First-principles data

formula & case & theory & remark & initial-state Ga 1s binding-energy shift (relative to its element's mean in the defect-free film) [eV] & initial-state Ga 1s binding-energy shift (relative to the same atom without the defect) [eV] \\
\hline
low-density amorphous InGaZnO4 (5.53 g/cm³) & Ga atom (neighbours O at 1.85, 1.89, 1.92 and 2.04 Å; H at 1.68 Å; nearest metal In at 2.98 Å; 1.68 Å from the defect) at an O vacancy holding one H (charge +1; as H on metal; the missing O was bonded to 3 In and 1 Ga; nearest metals Ga at 1.9 Å, In at 2.3 Å, In at 2.4 Å, In at 2.5 Å and In at 3.0 Å) & DFT (r2SCAN) & not checked against measurements; a learned potential made the glass; without the cell's charged background, about 0.2 eV higher per unit of positive charge; with the core hole its sign may differ & 0.01 & 0.37 \\